Computed values

At the PBEsol ΔSCF on r²SCAN+rVV10 geometries level, a surface Zn atom (bonded to 4 O; 1.8 Å below the adsorbate-free surface's top heavy atom) beside reacted GaEt3 (split into C4H10Ga (on O) and C2H5 (on Ga)) on bare non-crystalline InGaZnO<sub>4</sub> (surface coverage 0.86 nm⁻²) (remark: its lab check passed, but had no case like this; one small patch, and a learned potential made the glass; other products may be lower) shows a core-level Zn 2p3/2 binding-energy shift (relative to the substrate's own line) of 0.38 eV.
According to PBEsol ΔSCF on r²SCAN+rVV10 geometries, a surface Zn atom (bonded to 3 F and O, and to Cl of the adsorbate; 1.4 Å below the adsorbate-free surface's top heavy atom; Zn-F 1.93 to 2.13 Å, Zn-O 2.05 Å, Zn-adsorbate Cl 2.30 Å) beside reacted HfCl4 (split into Cl3Hf (on F, O and Zn) and Cl (on Zn)) on fluorinated wurtzite ZnO(10-10), with 11.9 F per nm² (surface coverage 0.75 nm⁻²) (remark: its lab check passed, but had no case like this; the surface is metastable, as it has a lower form; other products may be lower) has a core-level Zn 2p3/2 binding-energy shift (relative to the substrate's own line) of 0.96 eV.